First-principles data

Compound & Space group & Theory & Cohesive energy [eV per atom] & measured \\
\hline
orthorhombic perovskite SrPbO$_{3}$ & - & r2SCAN+rVV10 & 4.72 & - \\
CaI2 & P-3m1 & DFT (r2SCAN) & 3.40 & cohesive energy = 221.3 kcal/mol, or 3.199 eV per atom \\
C14 HfAl$_{2}$ & - & DFT (r2SCAN) & 5.06 & - \\
orthorhombic BiSeI & Pnma, no. 62 & r2SCAN+rVV10 & 2.73 & - \\